When CaMgCd₂S₄ in Pc, monoclinic is calculated with DFT-HSE06, the E_form is -1.3 eV/atom.
We ran r2SCANh on AgZn₁₆Ge₈Si₈As₃₁ in P1, triclinic and found that its theoretical VBM–CBM gap is 1.1 eV.
We ran DFT-r2SCAN on V₂TcFe(110) in Fm-3m, cubic and found that its workfunction is 4.7 eV.
We ran DFT-r2SCAN on CuVS₃(010) in Pmn2₁, orthorhombic and found that its surface energy γ is 0.0 J m⁻².
When SrBi₁₂Sc₁₀ZrO₃₆ in P1, triclinic is calculated with r2SCANh, the V/N is 14 Å3/atom.
We ran DFT-r2SCAN on BiGaO₄ in Cmmm, orthorhombic and found that its bulk modulus is 181 GPa.
When PbYIn₉Hf(BO₃)₁₂ in P3, trigonal is calculated with DFT-r2SCAN, the E_form is -2.4 eV/atom.
When Cs₂Ta₃ReO₁₂ in P4₃32, cubic is calculated with DFT-r2SCAN, the bulk modulus is 124 GPa.
When Cu₂IrO₅(100) in C2/c, monoclinic is calculated with DFT-r2SCAN, the workfunction is 6.1 eV.
When Cs2Ni2C6O15 in R-3c is calculated with r2SCAN+U, the E_form is -1.6 eV/atom.
We ran DFT-HSE06 on Pr₂Ti₂O₇ in Fd-3m, cubic (remark: 4f levels left out) and found that its theoretical smallest direct gap is 4.45 eV.
When ScGe(010) in Cmcm, orthorhombic is calculated with RPBE, the ΔE_N (RPBE) is -0.27 eV.
We ran r2SCAN+rVV10 on Sr₂Si₅N₈ in Pmn2₁, orthorhombic and found that its density ρ is 3.93 g/cc, its formation energy ΔEcp relative to the most competing phases is -52 meV atom⁻¹ and its cohesive energy Ec is 5.88 eV/atom.
When YPd₅Hg₄ in Cmmm, orthorhombic is calculated with DFT-r2SCAN, the V/N is 19 Å3/atom.
We ran DFT-r2SCAN on CrTi2O6 in Pmma (remark: the magnetic order is undecided) and found that its maximum magnetic moment on an individual atom is 1.89 Bohr magnetons, its net magnetization is 0.26 T, its magnitude of the spin polarization at the Fermi level is 100 % and its ferromagnetic stabilization energy relative to the lowest competing magnetic order is 0.0 meV per magnetic atom.
When KMo₆Se₂S₁₀(001) in P-1, triclinic (slab: large) is calculated with RPBE, the ΔE_H (RPBE) is -0.09 eV, the DFT-RPBE OH adsorption energy is 1.12 eV and the RPBE adsorption energy difference ΔE_H − ΔE_OH is -1.22 eV.
We ran DFT-r2SCAN on Zr₄Co₂As₅ in P-3m1, trigonal and found that its E_form is -0.9 eV/atom.
We ran DFT-r2SCAN on MgZnSnO₄(103) in P4₁22, tetragonal (remark: may be polar) and found that its surface energy γ is 1.6 J m⁻².
When CaCu₄S₃ in R-3m, rhombohedral is calculated with DFT-HSE06, the theoretical smallest direct gap is 1.32 eV.
When MoS₃(100) in P2₁/m, monoclinic is calculated with r2SCAN+rVV10, the workfunction is 4.5 eV.
We ran DFT-PBEsol on Th₃As₂Se in Immm, orthorhombic and found that its V/N is 26 Å3/atom.
We ran DFT-HSE06 on LaBi₃O₆ in Ia-3, cubic and found that its theoretical smallest direct gap is 3.87 eV.
We ran r2SCAN+rVV10 on Pt₇AuSb₁₆ in P-1, triclinic and found that its bulk modulus is 116 GPa.
We ran r2SCAN+U on Ni₁₃FeO₁₄ in C2/m, monoclinic and found that its V/N is 9 Å3/atom.
When RbHf₅N₆ in P-3m1, trigonal is calculated with DFT-r2SCAN, the surface energy for the energetically favored orientation and termination is 0.31 J m⁻² and the work function ϕ of the energetically favoured termination of the easiest-to-form crystal face is 2.52 eV.
We ran DFT-r2SCAN on W₄Ni₂Rh₃Ir₇(112) in P-4m2, tetragonal (spin-restricted) and found that its surface energy γ is 2.9 J m⁻².
We ran DFT-r2SCAN on Mn2Co2GeSi in P21/m and found that its magnetic moment is 1.3 Bohr magnetons per atom.
When AgHg in Pmma is calculated with DFT-PBEsol, the density ρ is 13.71 g/cc, the formation energy ΔEcp relative to the most competing phases is 18 meV atom⁻¹ and the N(EF) is 0.30 per eV per atom.
When TiSeS(001) in P2₁/m, monoclinic is calculated with r2SCAN+rVV10, the surface energy γ is 0.2 J m⁻².
We ran DFT-HSE06 on Eu₆ClF₁₃ in P3, trigonal and found that its theoretical VBM–CBM gap is 0.0 eV.
When B₄As₄S₇ in P-1, triclinic is calculated with r2SCAN+rVV10, the density ρ is 3.13 g/cc, the formation energy ΔEcp relative to the most competing phases is 42 meV atom⁻¹ and the cohesive energy Ec is 4.24 eV/atom.
When Mg₂CdF₆ in Pbcn, orthorhombic is calculated with r2SCAN+rVV10, the G is 36 GPa and the Young's modulus E is 93 GPa.